tetragonal SnO2 (P42/mnm) with 4.17% of the Sn atoms replaced by Zr (1.1×10²¹ cm⁻³), neutral dopants in a periodic supercell, undoped r2SCAN lattice parameters, without SOC by DFT (r2SCAN) (remark: not checked against measurements) → mean energy of the Zr d level in the conduction band (above the valence band edge) 5.18 eV, bottom of the Zr d level in the conduction band (above the valence band edge) 4.35 eV, top of the Zr d level in the conduction band (above the valence band edge) 5.67 eV, filling of the Zr d level in the conduction band 0.0 %, share on Zr of the Zr d level in the conduction band 56 %
Zr-substituted InGaZnO4 (R3m, 11.1% of the Zn sublattice, 1.4×10²¹ cm⁻³), gallium and zinc occupying different crystal layers, neutral dopant superlattice, r2SCAN cell parameters of the undoped host, SOC excluded by LAK on r2SCAN geometries (remark: not checked against measurements) → mean energy of the Zr d level in the conduction band (above the valence band edge) 4.99 eV, bottom of the Zr d level in the conduction band (above the valence band edge) 4.81 eV, top of the Zr d level in the conduction band (above the valence band edge) 5.14 eV, filling of the Zr d level in the conduction band 0.0 %, share on Zr of the Zr d level in the conduction band 63 %
beta-Ga2O3 (C2/m) containing 3.2×10²¹ zirconium atoms per cubic centimeter in place of 8.33% of its gallium atoms, neutral dopant in a periodic supercell, site coordinated by 6 O, undoped r2SCAN lattice parameters, without SOC by HSE06 on r2SCAN geometries (remark: not checked against measurements) → mean energy of the Zr d level in the conduction band (above the valence band edge) 6.71 eV, bottom of the Zr d level in the conduction band (above the valence band edge) 6.38 eV, top of the Zr d level in the conduction band (above the valence band edge) 7.00 eV, filling of the Zr d level in the conduction band 0.0 %, share on Zr of the Zr d level in the conduction band 67 %
InGaZnO4 (R3m) with Zr on 25% of the In sites (3.1×10²¹ cm⁻³), crystal with Ga and Zn in separate layers, periodic array of neutral dopants, at the undoped r2SCAN lattice, no spin-orbit coupling by LAK on r2SCAN geometries (remark: not checked against measurements) → mean energy of the Zr d level in the conduction band (above the valence band edge) 4.82 eV, bottom of the Zr d level in the conduction band (above the valence band edge) 4.28 eV, top of the Zr d level in the conduction band (above the valence band edge) 5.68 eV, filling of the Zr d level in the conduction band 0.0 %, share on Zr of the Zr d level in the conduction band 63 %